Relaxed structures from a DFT study of these cases:
- a regular As-As bond with added N near the interface of Al2O3 on As-terminated In0.5Ga0.5As(001)
- a regular As-As bond near the interface of Al2O3 on As-terminated In0.5Ga0.5As(001)

They can include metastable forms and reference structures, such as a clean host or a free molecule. Learned potentials proposed many of the starting structures, and made any amorphous part.

A periodic cell (Al58As56Ga24H4In24NO81, charge +1), relaxed in r2SCAN:
248
Lattice="11.849 0 0 0 11.7451 0 -0.5169 -0.4714 31.2563" pbc="T T T"
As 0.928 0.692 0.238
As 7.947 2.03 0.243
As 4.134 4.707 0.223
As 8.124 7.732 0.259
As 10.626 4.795 0.414
H 5.24 5.725 0.453
As 0.644 6.462 0.491
As 3.473 9.346 0.638
As 9.607 9.688 0.645
In 5.812 8.72 1.537
In 11.801 2.719 1.57
Ga 2.642 11.449 1.644
In 5.726 2.903 1.658
Ga 8.519 -0.022 1.751
Ga 2.598 5.686 1.902
Ga 9.002 5.909 1.873
In 11.697 8.577 1.875
As 4.114 1.279 3.021
As 10.079 1.359 3.121
As 7.378 4.384 3.108
As 4.166 7.184 3.161
As 7.254 10.145 3.23
As 1.409 4.082 3.309
As 1.386 10.095 3.319
As 10.138 7.262 3.519
Ga 8.686 2.804 4.587
Ga 2.851 2.691 4.679
In 5.717 5.701 4.675
Ga 2.801 8.604 4.691
In 5.651 11.631 4.656
In 11.581 11.59 4.674
In 11.713 5.614 4.784
Ga 8.655 8.717 4.778
As 1.432 1.25 6.13
As 7.328 1.327 6.09
As 4.181 4.177 6.152
As 10.026 4.19 6.176
As 1.458 7.141 6.184
As 7.297 7.176 6.167
As 4.123 10.112 6.161
As 10.046 10.142 6.212
In 5.774 2.745 7.65
In 11.685 2.725 7.602
Ga 2.81 5.654 7.606
Ga 8.678 5.699 7.631
In 5.721 8.646 7.643
In 11.67 8.617 7.627
Ga 2.758 11.546 7.648
Ga 8.675 11.616 7.607
As 4.153 1.276 9.103
As 10.084 1.266 9.077
As 1.432 4.21 9.064
As 7.338 4.229 9.134
As 4.165 7.102 9.078
As 10.048 7.165 9.103
As 1.411 10.073 9.128
As 7.329 10.136 9.071
Ga 8.734 2.725 10.535
In 11.651 5.643 10.528
Ga 2.804 8.556 10.531
Ga 2.797 2.769 10.552
In 5.711 5.665 10.631
Ga 8.674 8.669 10.552
In 5.754 11.561 10.593
In 11.655 11.551 10.599
As 1.435 1.319 12.002
As 7.377 1.293 12.043
As 10.1 4.137 12.011
As 1.427 7.087 11.979
As 7.299 7.207 12.028
As 4.194 9.996 11.987
As 4.15 4.16 12.134
As 10.017 10.116 12.07
Ga 8.671 5.644 13.34
Ga 2.823 11.517 13.335
In -0.177 8.564 13.392
Ga 2.72 5.646 13.544
Ga 8.7 -0.125 13.597
In -0.15 2.719 13.566
In 5.797 2.675 13.61
In 5.759 8.636 13.638
As 1.32 10.21 14.716
As 10.101 6.987 14.758
As 4.281 0.967 14.915
As 7.348 4.349 14.952
As 3.983 7.219 15.014
As 10.102 1.335 15.129
As 1.439 4.135 15.109
As 7.38 10.122 15.139
Ga 2.928 2.449 16.302
Ga 8.968 8.503 16.296
Ga 2.705 8.965 16.295
Ga 8.769 3.014 16.457
In -0.248 5.672 16.461
In 5.564 5.673 16.459
In -0.25 11.366 16.505
In 5.797 -0.251 16.825
As 7.035 7.581 17.436
As 0.732 7.883 17.46
As 1.891 0.603 17.721
As 4.604 3.536 17.655
As 7.433 1.553 17.818
H 8.591 0.569 17.887
As 10.656 9.348 17.927
As 10.057 4.498 18.242
As 3.209 10.283 18.423
N 4.917 10.836 18.667
H 1.117 7.617 18.9
Al 3.09 3.877 19.404
O 9.687 -0.266 19.72
O 1.477 4.582 19.747
O 6.943 5.798 19.751
O 0.015 1.962 19.939
Al -0.121 3.741 19.884
Al 6.972 7.815 19.875
Al 8.693 5.697 19.953
Al 1.556 1.034 20.072
O 7.019 9.558 20.091
Al 7.453 1.809 20.253
O 2.873 2.318 20.367
O 8.804 7.457 20.388
Al 8.349 10.662 20.429
Al 5.579 10.772 20.447
Al 10.417 1.053 20.498
O 9.154 2.345 20.534
O 3.864 5.086 20.526
O 7.122 0.157 20.755
O 6.012 2.762 20.782
Al 5.536 5.654 20.796
Al 2.17 5.795 21
O 5.484 7.412 20.952
Al 4.452 1.922 21.065
O 1.121 -0.115 21.274
O 2.662 7.466 21.348
O 4.603 0.289 21.414
O 0.395 6.372 21.517
O 11.205 3.84 21.619
O 8.818 4.981 21.596
Al 9.833 8.263 21.648
O -0.311 8.875 21.784
O 9.133 9.9 21.835
Al 4.205 8.198 21.949
O 4.85 9.806 21.883
Al 9.376 3.342 22.026
O 10.535 0.784 22.275
Al 1.1 7.844 22.305
Al 0.628 10.382 22.337
O 6.291 5.149 22.368
Al 6.169 3.367 22.535
O 1.999 4.843 22.534
O 7.812 2.628 22.63
O 4.327 2.873 22.589
Al 0.189 5.043 22.634
Al 7.954 5.898 22.907
O 9.26 7.199 22.984
O 1.917 9.382 22.96
Al 2.729 3.402 23.083
Al 4.833 11.22 23.15
Al 9.722 10.87 23.186
Al 11.445 1.892 23.333
O 1.272 2.505 23.399
O 5.947 0.96 23.679
O 10.112 3.017 23.699
O 4.09 7.66 23.676
O 11.387 10.696 23.788
O 8.491 0.087 23.97
Al 7.546 1.569 24.02
O 1.216 7.298 24.024
O 3.605 0.569 24.114
O 6.061 10.23 24.227
O -0.399 5.197 24.326
O 7.068 7.03 24.256
O 6.127 3.274 24.366
O 8.346 4.885 24.39
Al 4.684 1.986 24.519
Al 2.569 8.581 24.503
O 8.991 9.476 24.465
Al 8.776 7.754 24.617
O 3.243 3.351 24.791
Al 5.362 7.2 24.78
O 3.692 9.948 24.814
Al 9.974 4.317 24.921
Al 7.656 10.515 24.86
O -0.039 1.366 24.992
Al 6.712 4.743 25.152
Al 1.476 2.353 25.313
Al 0.784 6.172 25.315
Al -0.158 -0.322 25.367
O 5.109 5.533 25.36
Al 3.032 -0.307 25.606
O 7.933 1.711 25.812
Al 5.252 9.921 25.817
Al 3.624 4.675 25.932
O 9.563 7.01 25.943
O 1.343 10.751 25.913
O 2.414 5.879 25.959
O 2.479 1.278 26.305
O 4.978 1.999 26.314
O 0.916 3.619 26.332
O 5.316 8.167 26.264
O 2.169 8.402 26.271
O 10.322 0.048 26.476
O 9.867 3.486 26.474
O 7.087 10.264 26.493
Al 9.561 1.686 26.609
Al 6.598 2.384 26.772
O 6.854 4.146 26.782
O 4.403 11.118 26.841
O 0.254 6.71 26.932
O 11.147 9.269 27.239
Al 10.547 7.588 27.251
Al 1.141 9.557 27.303
O 3.506 3.855 27.525
Al 2.127 6.985 27.47
Al 3.51 2.026 27.56
Al 1.097 3.646 28.048
Al 5.205 7.656 27.99
Al 10.637 10.836 27.979
Al 7.695 10.028 28.145
O 3.845 6.531 28.206
Al 9.691 3.722 28.325
O 8.431 8.477 28.304
O 9.397 1.936 28.382
O 6.923 2.054 28.441
Al 6.761 4.881 28.379
O 6.588 6.62 28.41
O 0.474 11.126 28.379
O 1.785 8.455 28.639
Al 4.76 11.2 28.596
O 1.86 2.118 28.663
O 11.345 4.123 28.738
O 1.685 5.316 28.726
O 9.05 11.107 28.688
O 8.47 4.942 28.79
O 4.704 9.163 28.784
O 4.472 1.327 28.911
O 10.333 6.794 28.852
O 6.563 11.175 28.938
Al 3.622 4.92 29.009
Al 8.437 6.89 29.078
Al 7.997 0.788 29.18
O 2.991 11.036 29.194
O 5.44 4.119 29.253
Al -0.083 5.774 29.317
Al 1.563 0.44 29.354
Al 3.066 9.276 29.571
Al 5.677 2.359 29.694
H 9.482 9.443 30.466

A periodic cell (Al58As56Ga24H4In24NO81, charge -1), relaxed in r2SCAN:
248
Lattice="11.849 0 0 0 11.7451 0 -0.5169 -0.4714 31.2563" pbc="T T T"
As 0.924 0.715 0.231
As 7.945 2.06 0.22
As 4.14 4.714 0.216
As 8.112 7.746 0.254
As 10.624 4.801 0.409
H 5.25 5.728 0.441
As 0.642 6.474 0.504
As 3.452 9.328 0.616
As 9.6 9.7 0.641
In 11.792 2.729 1.575
In 5.776 8.711 1.555
Ga 2.638 11.437 1.61
Ga 8.512 -0.009 1.747
In 5.727 2.904 1.671
Ga 2.608 5.699 1.908
Ga 8.993 5.917 1.86
In 11.681 8.584 1.891
As 4.106 1.272 3.013
As 10.074 1.36 3.12
As 7.378 4.389 3.113
As 4.175 7.173 3.188
As 7.246 10.151 3.214
As 1.413 4.089 3.304
As 1.387 10.101 3.312
As 10.124 7.258 3.52
Ga 8.682 2.804 4.587
Ga 2.846 2.689 4.678
In 5.704 5.686 4.692
Ga 2.799 8.61 4.691
In 5.649 11.632 4.659
In 11.577 11.585 4.677
In 11.711 5.613 4.789
Ga 8.64 8.717 4.778
As 1.423 1.253 6.129
As 7.325 1.328 6.092
As 4.173 4.16 6.166
As 10.023 4.187 6.174
As 1.454 7.145 6.182
As 7.281 7.184 6.168
As 4.122 10.111 6.162
As 10.037 10.137 6.21
In 11.677 2.724 7.613
Ga 2.801 5.653 7.611
Ga 8.668 5.708 7.617
In 11.664 8.616 7.636
Ga 2.755 11.548 7.644
Ga 8.669 11.61 7.613
In 5.766 2.733 7.665
In 5.706 8.64 7.663
As 4.147 1.261 9.112
As 10.075 1.263 9.082
As 1.424 4.211 9.071
As 7.331 4.246 9.119
As 4.146 7.094 9.097
As 10.036 7.157 9.095
As 1.413 10.074 9.121
As 7.319 10.135 9.08
Ga 8.725 2.748 10.52
In 11.636 5.647 10.535
Ga 2.797 2.767 10.558
In 5.709 5.659 10.648
Ga 2.783 8.556 10.553
Ga 8.665 8.659 10.557
In 5.742 11.549 10.618
In 11.658 11.544 10.597
As 1.436 1.313 12.002
As 7.359 1.338 12.015
As 10.092 4.136 12.017
As 1.386 7.093 11.993
As 7.292 7.203 12.041
As 4.189 9.976 12.009
As 4.146 4.149 12.144
As 10.027 10.104 12.052
Ga 2.822 11.514 13.346
Ga 8.663 5.633 13.358
In 11.62 8.548 13.447
Ga 8.69 -0.094 13.52
Ga 2.722 5.666 13.536
In -0.132 2.729 13.571
In 5.786 2.663 13.649
In 5.753 8.622 13.688
As 1.334 10.18 14.729
As 10.027 6.987 14.83
As 4.299 0.91 14.945
As 7.323 4.362 14.984
As 3.997 7.142 15.034
As 7.47 10.159 15.028
As 10.113 1.321 15.091
As 1.463 4.129 15.11
Ga 2.963 2.425 16.306
Ga 2.752 8.934 16.3
Ga 8.762 2.974 16.414
In -0.244 5.661 16.445
Ga 8.804 8.472 16.384
In -0.27 11.333 16.489
In 5.647 5.736 16.584
In 5.844 11.281 16.831
As 6.639 7.976 17.433
As 0.733 7.873 17.451
As 1.873 0.587 17.717
As 4.632 3.52 17.667
H 8.62 0.537 17.849
As 7.431 1.484 17.757
As 10.633 9.316 17.914
As 10.07 4.468 18.235
As 3.208 10.291 18.44
N 4.885 10.922 18.724
H 1.106 7.584 18.892
Al 3.109 3.857 19.396
O 9.686 -0.285 19.726
O 6.962 5.781 19.747
O 1.492 4.56 19.755
Al 6.962 7.802 19.814
O 0.019 1.944 19.947
Al -0.113 3.725 19.87
Al 8.71 5.689 19.921
Al 1.565 1.017 20.067
Al 7.459 1.789 20.169
O 7.01 9.543 20.159
O 2.881 2.305 20.393
O 8.821 7.446 20.361
Al 8.342 10.652 20.432
Al 10.414 1.039 20.485
O 9.148 2.323 20.537
O 3.878 5.069 20.534
Al 5.578 10.769 20.468
O 7.129 0.16 20.749
O 6.05 2.746 20.785
Al 5.556 5.641 20.783
Al 4.48 1.913 21.05
Al 2.186 5.781 20.991
O 5.492 7.391 20.968
O 1.122 -0.112 21.295
O 2.664 7.455 21.35
O 4.634 0.295 21.469
O 0.402 6.354 21.519
O 11.226 3.808 21.619
O 8.855 4.962 21.571
Al 9.818 8.258 21.629
O -0.317 8.857 21.787
O 9.137 9.898 21.842
Al 4.213 8.182 21.941
O 4.822 9.8 21.897
Al 9.388 3.321 22.02
O 10.536 0.762 22.271
Al 1.101 7.831 22.298
Al 0.621 10.368 22.331
O 6.319 5.135 22.361
Al 6.198 3.353 22.538
O 2.022 4.845 22.537
O 4.359 2.866 22.588
Al 0.21 5.016 22.625
O 7.839 2.633 22.671
Al 7.981 5.854 22.87
O 9.205 7.204 22.973
O 1.912 9.379 22.955
Al 2.753 3.392 23.053
Al 9.734 10.886 23.166
Al 4.825 11.215 23.165
Al -0.374 1.881 23.3
O 1.291 2.509 23.372
O 5.966 0.959 23.734
O 10.144 2.993 23.695
O 4.082 7.666 23.682
O 11.383 10.675 23.792
O 8.508 0.071 23.991
Al 7.571 1.56 24.035
O 1.218 7.306 24.023
O 3.611 0.593 24.125
O 6.067 10.212 24.223
O -0.386 5.193 24.315
O 7.045 6.919 24.35
O 6.13 3.314 24.377
O 8.39 4.866 24.359
Al 4.7 2.01 24.519
Al 2.569 8.595 24.493
O 8.972 9.438 24.481
Al 8.756 7.717 24.63
O 3.234 3.351 24.778
Al 5.325 7.193 24.805
O 3.696 9.97 24.801
Al 9.997 4.296 24.906
Al 7.66 10.497 24.858
O 0.005 1.351 24.955
Al 6.725 4.831 25.112
Al 1.497 2.357 25.292
Al 0.781 6.181 25.305
Al -0.15 -0.321 25.357
O 5.07 5.533 25.375
Al 3.037 -0.288 25.606
O 7.946 1.73 25.817
Al 5.254 9.932 25.814
Al 3.604 4.67 25.927
O 1.351 10.758 25.91
O 2.401 5.882 25.963
O 9.564 6.998 25.954
O 2.483 1.288 26.314
O 4.976 2.044 26.321
O 0.917 3.612 26.32
O 5.3 8.182 26.271
O 2.182 8.414 26.265
O 10.342 0.076 26.473
O 9.884 3.492 26.473
O 7.082 10.27 26.493
Al 9.564 1.702 26.618
Al 6.605 2.449 26.736
O 6.881 4.208 26.749
O 4.41 11.135 26.834
O 0.255 6.734 26.916
Al 10.55 7.599 27.25
O 11.147 9.285 27.229
Al 1.145 9.568 27.296
O 3.478 3.868 27.532
Al 2.121 6.996 27.466
Al 3.511 2.04 27.564
Al 1.107 3.663 28.036
Al 5.199 7.677 27.998
Al 10.641 10.852 27.972
Al 7.698 10.045 28.143
O 3.842 6.55 28.21
Al 9.697 3.742 28.326
O 8.446 8.497 28.304
O 9.401 1.956 28.388
O 6.927 2.088 28.407
Al 6.769 4.916 28.355
O 6.59 6.652 28.409
O 0.477 11.136 28.375
O 1.786 8.475 28.63
Al 4.764 11.22 28.592
O 1.859 2.133 28.664
O 11.354 4.138 28.731
O 1.678 5.342 28.721
O 9.05 11.133 28.669
O 8.476 4.967 28.782
O 4.705 9.19 28.783
O 4.48 1.346 28.91
O 10.345 6.812 28.856
O 6.566 11.196 28.93
Al 3.625 4.939 29.01
Al 8.446 6.913 29.091
Al 7.993 0.817 29.164
O 5.444 4.146 29.221
O 2.991 11.061 29.18
Al -0.082 5.781 29.34
Al 1.559 0.457 29.354
Al 3.063 9.302 29.571
Al 5.691 2.388 29.674
H 9.498 9.446 30.467

A periodic cell (Al58As56Ga24H4In24NO81, charge -1), relaxed in r2SCAN:
248
Lattice="11.849 0 0 0 11.7451 0 -0.5169 -0.4714 31.2563" pbc="T T T"
As 0.967 0.721 0.223
As 7.948 2.08 0.213
As 4.142 4.682 0.186
As 8.12 7.699 0.255
As 10.628 4.76 0.391
H 5.245 5.701 0.425
As 0.645 6.436 0.487
As 3.488 9.317 0.606
As 9.602 9.66 0.648
In 11.8 2.704 1.581
In 5.796 8.672 1.563
Ga 2.661 11.414 1.608
In 5.723 2.889 1.665
Ga 8.519 11.711 1.737
Ga 2.616 5.654 1.893
Ga 9.002 5.873 1.857
In 11.686 8.539 1.891
As 4.122 1.238 3.024
As 10.082 1.322 3.125
As 7.384 4.348 3.125
As 4.18 7.129 3.188
As 7.262 10.114 3.225
As 1.422 4.054 3.313
As 1.397 10.063 3.304
As 10.135 7.208 3.524
Ga 8.685 2.756 4.599
Ga 2.851 2.642 4.687
In 5.707 5.642 4.703
Ga 2.801 8.564 4.692
In 11.583 11.534 4.681
In 5.656 11.584 4.669
In 11.715 5.567 4.803
Ga 8.651 8.665 4.786
As 1.43 1.197 6.145
As 7.334 1.271 6.111
As 4.18 4.106 6.183
As 10.031 4.133 6.192
As 1.462 7.096 6.198
As 7.297 7.123 6.186
As 4.125 10.057 6.175
As 10.05 10.08 6.225
In 11.681 2.664 7.632
Ga 2.801 5.592 7.629
Ga 8.678 5.641 7.649
Ga 8.677 11.547 7.631
In 5.767 2.668 7.684
In 5.711 8.578 7.668
In 11.667 8.553 7.66
Ga 2.756 11.484 7.669
As 4.153 1.192 9.145
As 10.083 1.197 9.105
As 1.427 4.147 9.099
As 7.339 4.166 9.15
As 4.157 7.028 9.111
As 10.052 7.086 9.137
As 7.327 10.06 9.096
As 1.413 10.006 9.157
Ga 2.791 2.693 10.589
Ga 8.733 2.666 10.561
In 11.652 5.574 10.592
Ga 2.796 8.477 10.576
Ga 8.66 8.582 10.586
In 5.756 11.467 10.64
In 11.647 11.473 10.633
In 5.701 5.575 10.663
As 1.433 1.236 12.042
As 1.438 7.004 12.047
As 4.201 9.895 12.039
As 7.378 1.231 12.06
As 10.092 4.057 12.062
As 7.287 7.105 12.065
As 10.008 10.029 12.091
As 4.149 4.066 12.178
Ga 8.645 5.543 13.412
In -0.211 8.477 13.435
Ga 2.829 11.429 13.373
Ga 8.695 -0.188 13.611
In -0.146 2.639 13.624
Ga 2.749 5.558 13.624
In 5.798 2.575 13.659
In 5.738 8.5 13.703
As 1.326 10.116 14.742
As 10.058 6.923 14.805
As 4.277 0.861 14.985
As 7.319 4.22 15.029
As 7.402 10.041 15.088
As 10.12 1.222 15.173
As 1.45 4.034 15.179
As 4.041 7.039 15.152
Ga 8.884 8.477 16.312
Ga 2.623 8.764 16.29
Ga 2.938 2.33 16.4
Ga 8.765 2.866 16.52
In 11.497 5.512 16.481
In -0.187 11.285 16.573
In 5.689 5.571 16.684
In 5.787 11.245 16.838
As 0.63 7.747 17.452
As 7.366 7.239 17.742
As 4.53 3.426 17.842
H 8.497 0.374 17.926
As 2.001 0.475 17.886
As 7.357 1.375 17.867
As 10.624 9.294 17.929
As 9.942 4.38 18.226
As 3.126 9.999 18.414
N 4.999 10.13 18.66
H 1.063 7.532 18.887
Al 6.015 8.569 19.224
Al 2.965 4.051 19.455
O 1.349 4.731 19.725
O 9.654 -0.265 19.779
Al -0.189 3.748 19.839
O 6.749 5.51 19.814
Al 8.448 5.945 19.787
O 0.044 1.96 19.971
O 6.98 9.681 20.145
Al 1.64 1.106 20.209
Al 7.472 1.831 20.3
O 9.253 7.393 20.323
O 4.387 0.506 20.416
Al 5.551 10.951 20.426
Al 10.424 1.058 20.511
O 9.176 2.352 20.527
O 3.755 5.259 20.543
Al 8.334 10.68 20.547
O 2.698 2.612 20.678
O 6.086 2.869 20.724
O 5.172 7.685 20.672
Al 4.484 2.125 20.775
Al 5.433 5.907 20.786
O 7.103 0.218 20.921
Al 2.066 5.926 21.024
O 1.215 -0.034 21.408
O 2.556 7.6 21.382
O 8.698 5.04 21.539
O 11.143 3.914 21.562
O 0.339 6.477 21.607
Al 9.928 8.248 21.628
Al 4.057 8.45 21.902
O -0.268 8.997 21.873
O 9.144 9.877 21.9
O 4.725 10.127 21.928
Al 9.324 3.45 21.952
O 10.538 0.754 22.286
Al 6.181 3.519 22.422
O 6.176 5.34 22.419
Al 1.065 7.92 22.402
Al 0.673 10.465 22.425
O 4.396 2.816 22.498
O 1.938 4.852 22.491
O 7.776 2.642 22.575
Al 0.135 5.068 22.603
Al 2.683 3.303 22.733
Al 7.955 6.001 22.841
O 9.312 7.236 23.013
O 1.969 9.453 23.039
Al 9.752 10.859 23.224
Al 11.394 1.913 23.32
O 1.226 2.494 23.308
Al 4.809 11.067 23.487
O 10.076 3.065 23.634
O 4.129 7.802 23.619
O 5.897 0.845 23.699
Al 7.49 1.552 23.939
O 11.422 10.771 23.861
O 8.482 0.084 23.97
O 3.547 0.601 24.074
O 1.244 7.355 24.099
O 7.103 7.138 24.243
O 6.121 3.27 24.273
O 8.317 4.942 24.336
O 11.432 5.23 24.306
O 6.136 10.102 24.322
Al 4.648 2.042 24.369
Al 2.613 8.625 24.535
O 3.203 3.386 24.606
Al 8.816 7.78 24.625
O 9.067 9.508 24.56
Al 5.397 7.268 24.717
O 3.777 10.046 24.807
Al 9.936 4.36 24.855
Al 7.715 10.521 24.927
O -0.065 1.49 25.02
Al 6.684 4.756 25.052
Al 1.516 2.475 25.189
O 5.106 5.577 25.252
Al 0.824 6.114 25.312
Al -0.122 -0.205 25.404
Al 3.033 -0.216 25.618
O 7.915 1.741 25.749
Al 3.618 4.689 25.785
O 2.489 5.968 25.935
Al 5.313 9.93 25.933
O 1.372 10.824 25.933
O 9.57 7.034 25.978
O 2.457 1.379 26.248
O 4.95 2.051 26.212
O 0.978 3.771 26.229
O 5.307 8.169 26.264
O 2.26 8.512 26.301
O 9.862 3.527 26.413
O 10.32 0.09 26.479
Al 9.546 1.73 26.544
O 7.103 10.317 26.566
Al 6.572 2.418 26.692
O 6.828 4.182 26.701
O 4.411 11.185 26.846
O 0.321 6.755 26.909
Al 10.616 7.603 27.232
O 11.168 9.302 27.265
Al 1.161 9.624 27.32
O 3.523 3.916 27.429
Al 2.171 7.057 27.443
Al 3.521 2.097 27.485
Al 1.113 3.707 27.966
Al 5.219 7.683 27.993
Al 10.633 10.875 27.981
O 3.848 6.59 28.234
Al 7.688 10.081 28.229
O 9.385 1.989 28.325
Al 9.698 3.766 28.255
Al 6.765 4.909 28.301
O 6.906 2.099 28.372
O 6.601 6.644 28.378
O 8.395 8.531 28.395
O 0.476 11.19 28.367
O 1.857 2.179 28.6
O 1.794 8.508 28.642
Al 4.759 11.281 28.604
O 11.355 4.161 28.66
O 8.473 4.97 28.73
O 1.704 5.33 28.706
O 9.054 11.167 28.708
O 10.357 6.818 28.831
O 4.726 9.217 28.751
O 4.461 1.401 28.86
Al 3.628 4.947 28.95
O 6.551 11.248 28.974
Al 8.005 0.872 29.15
Al 8.445 6.907 29.063
O 5.439 4.167 29.193
O 2.999 11.089 29.186
Al 1.573 0.509 29.334
Al -0.063 5.786 29.311
Al 3.091 9.321 29.564
Al 5.681 2.416 29.651
H 9.507 9.401 30.475

A periodic cell (Al58As56Ga24H4In24NO81, charge -1), relaxed in r2SCAN:
248
Lattice="11.849 0 0 0 11.7451 0 -0.5169 -0.4714 31.2563" pbc="T T T"
As 0.941 0.72 0.233
As 7.949 2.065 0.244
As 4.143 4.7 0.199
As 8.119 7.722 0.271
As 10.635 4.792 0.405
H 5.249 5.721 0.418
As 0.654 6.462 0.476
As 3.461 9.32 0.627
As 9.603 9.682 0.653
In 11.803 2.727 1.577
In 5.787 8.696 1.556
Ga 2.648 11.433 1.609
Ga 8.519 -0.015 1.746
In 5.72 2.917 1.671
Ga 2.615 5.689 1.891
Ga 9.006 5.905 1.867
In 11.697 8.567 1.877
As 4.113 1.272 3.014
As 10.083 1.353 3.124
As 7.383 4.382 3.121
As 4.179 7.16 3.187
As 7.253 10.144 3.217
As 1.423 4.087 3.305
As 1.391 10.093 3.309
As 10.14 7.253 3.52
Ga 8.687 2.795 4.587
Ga 2.853 2.686 4.677
In 5.71 5.681 4.696
Ga 2.804 8.602 4.684
In 5.656 11.632 4.651
In 11.585 11.576 4.676
In 11.721 5.609 4.787
Ga 8.652 8.713 4.773
As 1.429 1.248 6.131
As 7.327 1.321 6.096
As 4.176 4.156 6.175
As 10.027 4.186 6.17
As 1.459 7.141 6.184
As 7.29 7.182 6.169
As 4.128 10.111 6.153
As 10.043 10.132 6.216
In 11.681 2.725 7.603
Ga 2.801 5.65 7.613
Ga 8.675 5.704 7.615
In 5.715 8.649 7.65
In 11.667 8.607 7.638
Ga 2.763 11.54 7.64
Ga 8.671 11.606 7.613
In 5.769 2.725 7.668
As 4.15 1.25 9.121
As 10.072 1.272 9.073
As 1.418 4.21 9.075
As 7.336 4.244 9.118
As 4.146 7.112 9.082
As 10.041 7.148 9.105
As 1.42 10.069 9.118
As 7.327 10.126 9.09
Ga 2.786 2.756 10.55
Ga 8.733 2.755 10.523
In 11.634 5.639 10.555
In 5.71 5.68 10.615
Ga 2.784 8.552 10.556
Ga 8.67 8.646 10.568
In 5.755 11.544 10.626
In 11.655 11.547 10.565
As 1.4 1.316 11.998
As 7.377 1.342 12.019
As 10.089 4.132 12.049
As 1.39 7.091 12.01
As 4.194 9.97 12.018
As 10.047 10.109 12.037
As 4.126 4.184 12.094
As 7.293 7.181 12.053
Ga 2.805 11.518 13.309
Ga 8.662 5.629 13.402
In -0.219 8.567 13.447
Ga 8.731 -0.091 13.512
Ga 2.703 5.633 13.546
In -0.148 2.716 13.612
In 5.798 2.754 13.567
In 5.745 8.591 13.693
As 4.22 1.085 14.816
As 10.034 7.019 14.839
As 1.364 10.179 14.752
As 7.332 4.323 15.033
As 7.489 10.153 14.966
As 4.027 7.046 15.051
As 10.136 1.282 15.159
As 1.435 4.122 15.167
Ga 2.626 8.713 16.237
Ga 2.911 2.406 16.397
Ga 8.819 8.51 16.391
Ga 8.722 2.889 16.482
In 11.523 5.625 16.475
In 5.772 11.45 16.483
In -0.158 11.351 16.576
In 5.687 5.676 16.677
As 6.658 7.969 17.384
As 0.672 7.832 17.509
H 8.48 0.365 17.829
As 2.043 0.495 17.828
As 7.352 1.378 17.828
As 4.566 3.487 17.8
As 3.823 10.214 17.883
As 10.632 9.357 17.954
As 9.961 4.472 18.259
H 1.131 7.618 18.932
Al 3 4.041 19.436
N 4.198 9.705 19.511
O 9.64 -0.237 19.747
O 1.389 4.728 19.722
O 6.854 5.925 19.817
Al 6.901 7.932 19.782
O 0.042 1.979 19.931
Al -0.156 3.772 19.87
Al 8.596 5.762 19.964
O 6.966 9.706 20.033
O 4.584 0.569 20.177
Al 1.635 1.099 20.151
Al 7.465 1.804 20.273
O 8.773 7.523 20.372
Al 5.488 10.852 20.445
Al 10.428 1.069 20.488
O 9.167 2.361 20.526
O 3.81 5.251 20.535
Al 8.298 10.736 20.507
O 2.738 2.573 20.605
Al 4.532 2.137 20.708
O 6.142 2.936 20.707
O 7.109 0.224 20.95
Al 5.457 5.873 20.892
O 5.426 7.627 20.918
Al 2.114 5.927 21.016
Al 4.002 8.73 21.082
O 2.549 7.644 21.234
O 1.177 -0.064 21.331
O 11.17 3.898 21.594
O 8.749 5 21.593
O 0.369 6.439 21.582
Al 9.811 8.295 21.64
O -0.341 8.953 21.818
O 9.083 9.911 21.875
Al 9.352 3.37 22.011
O 4.734 10.173 21.978
O 10.541 0.761 22.262
O 6.238 5.228 22.412
Al 1.067 7.922 22.356
Al 0.628 10.446 22.384
O 4.42 2.763 22.469
Al 6.188 3.426 22.468
O 1.998 4.839 22.477
O 7.797 2.6 22.623
Al 0.199 5.051 22.631
Al 2.733 3.294 22.784
Al 7.926 5.942 22.919
O 9.254 7.22 22.984
O 1.895 9.44 23.024
Al 9.722 10.863 23.213
Al 11.439 1.879 23.315
O 1.256 2.494 23.3
Al 4.807 10.998 23.537
O 10.111 3.013 23.666
O 5.902 0.802 23.755
O 4.009 7.612 23.829
O 11.385 10.74 23.829
O 8.489 0.069 24.006
Al 7.485 1.523 23.995
O 1.183 7.324 24.045
O 3.545 0.569 24.106
O 6.129 3.221 24.311
O -0.4 5.189 24.323
O 7.083 7.035 24.29
Al 4.658 1.978 24.434
O 8.341 4.872 24.367
O 6.149 10.055 24.359
Al 2.654 8.548 24.48
O 9.046 9.471 24.531
O 3.235 3.338 24.623
Al 8.784 7.75 24.634
Al 5.343 7.196 24.783
O 3.778 10.009 24.827
Al 9.971 4.305 24.891
O -0.003 1.405 24.979
Al 7.716 10.498 24.953
Al 6.703 4.703 25.117
Al 1.539 2.398 25.209
Al 0.798 6.161 25.304
Al -0.129 -0.27 25.388
O 5.127 5.493 25.353
Al 3.032 -0.276 25.644
O 7.914 1.696 25.797
Al 3.606 4.651 25.816
O 1.36 10.782 25.941
O 2.431 5.891 25.951
O 9.572 7.006 25.963
Al 5.316 9.871 25.955
O 2.479 1.319 26.285
O 4.96 2.007 26.262
O 0.965 3.648 26.264
O 5.367 8.129 26.332
O 2.22 8.45 26.267
O 9.871 3.477 26.447
O 10.338 0.073 26.488
Al 9.536 1.69 26.594
O 7.127 10.303 26.592
Al 6.578 2.365 26.75
O 6.876 4.12 26.755
O 0.291 6.726 26.929
O 4.419 11.122 26.879
Al 10.582 7.583 27.248
O 11.154 9.275 27.258
Al 1.154 9.564 27.299
Al 2.169 7.017 27.433
Al 3.52 2.048 27.528
O 3.512 3.867 27.455
Al 1.112 3.649 27.988
Al 5.225 7.642 28.04
Al 10.646 10.849 27.99
O 3.845 6.546 28.232
Al 7.704 10.038 28.244
Al 9.7 3.727 28.295
Al 6.77 4.866 28.346
O 6.91 2.038 28.42
O 9.386 1.95 28.37
O 6.602 6.599 28.443
O 8.416 8.483 28.382
O 0.482 11.14 28.387
O 1.867 2.133 28.638
O 1.797 8.467 28.631
Al 4.766 11.224 28.638
O 11.358 4.123 28.687
O 1.7 5.287 28.713
O 9.067 11.129 28.723
O 8.478 4.931 28.774
O 10.347 6.783 28.843
O 4.72 9.17 28.804
O 4.468 1.348 28.897
Al 3.615 4.911 28.96
O 6.563 11.187 29.015
Al 8.446 6.873 29.095
Al 8.009 0.818 29.193
O 5.435 4.114 29.213
O 3 11.051 29.213
Al -0.057 5.763 29.296
Al 1.572 0.462 29.351
Al 3.071 9.285 29.577
Al 5.679 2.369 29.684
H 9.496 9.419 30.478
